{"formula": "WCr3 intermetallic", "sg": "No. 123", "case": "neutral vacant Cr site (next to 8 Cr), simulation box of 32 atoms", "xc": "PBEsol", "density of states within about 0.4 eV of the Fermi energy [states/eV per atom]": 0.774, "net magnetic moment of the simulation cell (spin only) [μB]": 0.000, "largest atomic spin magnetic moment [μB]": 0.000}
{"formula": "strontium yttrium antimonide SrYSb", "sg": "No. 139", "case": "substitutional P on the Sb site, 10% P-doped", "xc": "GAM", "density of states within about 0.4 eV of the Fermi energy [states/eV per atom]": 1.005}